Calculated properties

monoclinic Pt3GeSe4Te4 in No. 8 by rVV10 => average distance from Pt to its 6 nearest neighbors 2.669 Å, average distance from Ge to its 6 nearest neighbors 2.768 Å
orthorhombic Ru2PdPtO8 in No. 71 by r2SCAN => average distance from Pt to its 6 nearest neighbors 1.994 Å